Calculated properties

the study of a defect (r²SCAN, against HSE06's band edges) predicts that interstitial N in Bi2Mo3O12 in P21/c has a defect formation energy for a midgap Fermi level, minimized over the allowed atomic chemical potentials of 3.96 eV and an interstitial E_f at E_F = E_g/2 (elemental chemical potential) of 2.93 eV.

r²SCAN+rVV10 predicts that the (001) surface plane of HgCd2Te2Se in #119 (remark: may be polar) has a surface energy of 1.1 J/m².

r²SCAN0 gives BaCa2O3 in #164 a calculated energy gap of 4.9 eV.

r²SCANh gives Cu8Ga7AlO16 in #12 a ρ_calc of 6.21 g/cm^3 and an energy above the convex hull of competing phases of 3 meV/atom.

r2SCAN gives the (110) surface plane of PdCd4 in #229 (alternative slab cut) an electron work function of 3.9 eV.

the study of a defect (r²SCAN+rVV10, against HSE06's band edges) gives the sulfur interstitial in AgCd2AlTe4 in #121 a defect formation energy for a midgap Fermi level, minimized over the allowed atomic chemical potentials of 1.76 eV and an interstitial E_f at E_F = E_g/2 (elemental chemical potential) of 0.64 eV.

r2SCAN predicts that the (101) surface plane of CoBe3 in #139 has an electron work function of 4.2 eV.

r2SCAN gives Tc3Si in Immm a magnetization M of 0.0 Bohr magnetons per atom.

LDA gives Mo5Cr4 in #139 a shear elastic modulus of 124 GPa and a Young's modulus of 326 GPa.

r2SCAN gives Ag2InAlTe4 in #82 a shear elastic modulus of 16 GPa and a Young's modulus of 42 GPa.

RPA on RPBE's orbitals, for r²SCAN+rVV10's lowest face gives Zr2CuSb3 in #115 a surface formation energy calculated within the random-phase approximation (RPA) of 0.90 J/m².

r2SCAN gives the (10-10) surface plane of YWN2 in #194 a surface energy of 0.8 J/m².

r²SCAN+rVV10 gives half-Heusler ZrNiSn a bulk modulus B_0 of 136 GPa.

r2SCAN gives RbGeIO6 in #149 a ρ_calc of 4.48 g/cm^3, an energy above the convex hull of competing phases of 19 meV/atom and an E_coh of 3.70 eV atom⁻¹.

Measurements on the (110) surface of Ni (Fm-3m) find a work function of 5.04 eV (fcc, single crystal, (110) face, photoemission). r2SCAN predicts that the (110) surface plane of Ni (NM calculation) has an electron work function of 4.8 eV.

r2SCAN predicts that Cs2S2O6 in #186 has a magnetization M of 0.0 Bohr magnetons per atom.